Calculated properties

Q: What does RPBE give for Cd on Ag's site in Ag in Fm-3m (remark: the same calculation in PBEsol missed its lab check)?
A: The relaxation volume is 2.9 Å³, the slope of the formation energy with tensile biaxial strain in the (111) plane is -16 meV/% and the slope of the formation energy with tensile strain under uniaxial stress along [100] is -2 meV/%.

Q: What does RPBE give for the point defect Au<sub>Al</sub> in B2 RuAl (remark: not checked against measurements)?
A: The relaxation volume is 5.3 Å³, the slope of the formation energy with tensile biaxial strain in the (001) plane is -68 meV/% and the slope of the formation energy with tensile strain under uniaxial stress along [100] is -23 meV/%.

Task: estimate the RPBE result for the point defect Au<sub>Ni</sub> in orthorhombic NiSi in Pnma (remark: not checked against measurements).
Answer: relaxation volume 10.0 Å³, slope of the formation energy with tensile biaxial strain in the (001) plane -131 meV/% and slope of the formation energy with tensile strain under uniaxial stress along [100] -27 meV/%

Task: estimate the r²SCAN result for the point defect Co<sub>Ti</sub> in α-Ti (remark: the same calculation in PBEsol missed its lab check).
Answer: relaxation volume -7.0 Å³, slope of the formation energy with tensile biaxial strain in the (001) plane 59 meV/% and slope of the formation energy with tensile strain under uniaxial stress along [100] 18 meV/%

Task: estimate the DD-r²SCAN result for the point defect F<sub>i</sub> in Ge (in its lowest form at each charge).
Answer: relaxation volume (charge -1, Fermi level at the valence band top) 6.2 Å³, relaxation volume (charge -1, Fermi level at the conduction band bottom) -1.5 Å³, slope of the formation energy with tensile biaxial strain in the (001) plane (charge -1, Fermi level at the valence band top) -37 meV/% and slope of the formation energy with tensile strain under uniaxial stress along [110] (charge -1, Fermi level at the valence band top) -18 meV/%

Q: What does r²SCAN give for interstitial Li in alpha-quartz SiO2 in P3221 (in the lowest form on its migration path) (remark: not checked against measurements)?
A: The relaxation volume (charge +1, Fermi level at the valence band top) is 4.9 Å³ and the relaxation volume (charge +1, Fermi level at the conduction band bottom) is 19.8 Å³.

Q: What does RPBE give for Mg on Zr's site in rock-salt ZrN in Fm-3m (remark: not checked against measurements)?
A: The relaxation volume is -2.5 Å³, the slope of the formation energy with tensile biaxial strain in the (001) plane is 57 meV/% and the slope of the formation energy with tensile strain under uniaxial stress along [100] is 24 meV/%.

Task: estimate the DD-r²SCAN result for a vacancy of O next to a vacancy of O in HfO2 in Pca21 (in its lowest form at each charge) (remark: not checked against measurements).
Answer: relaxation volume (charge -2, Fermi level at the valence band top) 0.0 Å³, relaxation volume (charge -2, Fermi level at the conduction band bottom) -3.6 Å³, slope of the formation energy with tensile biaxial strain in the (001) plane (charge -2, Fermi level at the valence band top) 54 meV/% and slope of the formation energy with tensile strain under uniaxial stress along [100] (charge -2, Fermi level at the valence band top) 92 meV/%

Task: estimate the r²SCAN result for the point defect H<sub>i</sub> in GaN (in its lowest form at each charge) (remark: not checked against measurements).
Answer: relaxation volume (charge -1, Fermi level at the valence band top) 3.8 Å³, relaxation volume (charge -1, Fermi level at the conduction band bottom) -1.9 Å³, slope of the formation energy with tensile biaxial strain in the (001) plane (charge -1, Fermi level at the valence band top) -7 meV/% and slope of the formation energy with tensile strain under uniaxial stress along [100] (charge -1, Fermi level at the valence band top) -2 meV/%

Q: What does r²SCAN give for the point defect Sb<sub>Si</sub> in CaF2-type CoSi<sub>2</sub> (remark: not checked against measurements)?
A: The relaxation volume is 9.9 Å³, the slope of the formation energy with tensile biaxial strain in the (001) plane is -97 meV/% and the slope of the formation energy with tensile strain under uniaxial stress along [100] is -30 meV/%.

Task: estimate the r²SCAN result for a nearest-neighbor B<sub>C</sub>–B<sub>C</sub> pair in 3C-SiC in F-43m (in its lowest form at each charge) (remark: not checked against measurements).
Answer: relaxation volume (charge -1, Fermi level at the valence band top) 9.8 Å³, relaxation volume (charge -1, Fermi level at the conduction band bottom) 10.3 Å³, slope of the formation energy with tensile biaxial strain in the (001) plane (charge -1, Fermi level at the valence band top, minimum over orientations) -220 meV/%, slope of the formation energy with tensile biaxial strain in the (001) plane (charge -1, Fermi level at the valence band top, maximum over orientations) -125 meV/%, slope of the formation energy with tensile strain under uniaxial stress along [110] (charge -1, Fermi level at the valence band top, minimum over orientations) -122 meV/% and slope of the formation energy with tensile strain under uniaxial stress along [110] (charge -1, Fermi level at the valence band top, maximum over orientations) -11 meV/%

Task: estimate the r²SCAN result for the point defect Cu<sub>i</sub> in ZnO (in the lowest form on its migration path) (remark: a rival form or path lies close; not checked against measurements).
Answer: relaxation volume (charge +1, Fermi level at the valence band top) 16.2 Å³ and relaxation volume (charge +1, Fermi level at the conduction band bottom) 17.9 Å³

Q: What does DD-r²SCAN give for the point defect Pt<sub>Ga</sub> in InGaZnO<sub>4</sub> in P2/m (with its cations ordered, in its lowest form at each charge) (remark: not checked against measurements)?
A: The relaxation volume (charge -1, Fermi level at the valence band top) is 7.5 Å³, the relaxation volume (charge -1, Fermi level at the conduction band bottom) is 3.8 Å³, the slope of the formation energy with tensile biaxial strain in the (001) plane (charge -1, Fermi level at the valence band top) is -212 meV/% and the slope of the formation energy with tensile strain under uniaxial stress along [100] (charge -1, Fermi level at the valence band top) is 15 meV/%.

Task: estimate the r²SCAN result for Cl on Si's site in TiSi2 in Cmcm (the 4c Si site whose nearest neighbor is Si at 2.51 Å).
Answer: relaxation volume (216-site supercell) 9.5 Å³, distance from the defect atom to the nearest Ti atom 2.57 Å, displacement of the Cl defect atom from the center of its site 0.13 Å and Bader charge of the Cl defect atom -0.76 e

Task: estimate the HSE result for a nearest-neighbor P<sub>Si</sub>–H<sub>i</sub> pair in β-Si<sub>3</sub>N<sub>4</sub> (in its lowest form at each charge) (remark: the pair may not be bound; not checked against measurements).
Answer: relaxation volume (charge +2, Fermi level at the valence band top) -0.6 Å³, relaxation volume (charge +2, Fermi level at the conduction band bottom) 3.8 Å³, slope of the formation energy with tensile biaxial strain in the (001) plane (charge +2, Fermi level at the valence band top) -23 meV/%, slope of the formation energy with tensile strain under uniaxial stress along [100] (charge +2, Fermi level at the valence band top, minimum over orientations) -18 meV/% and slope of the formation energy with tensile strain under uniaxial stress along [100] (charge +2, Fermi level at the valence band top, maximum over orientations) 1 meV/%

Task: estimate the r²SCAN result for the point defect Mn<sub>In</sub> in bixbyite In<sub>2</sub>O<sub>3</sub> in Ia-3 (in its lowest form at each charge) (remark: not checked against measurements).
Answer: relaxation volume (charge +1, Fermi level at the valence band top) -10.5 Å³ and relaxation volume (charge +1, Fermi level at the conduction band bottom) -5.1 Å³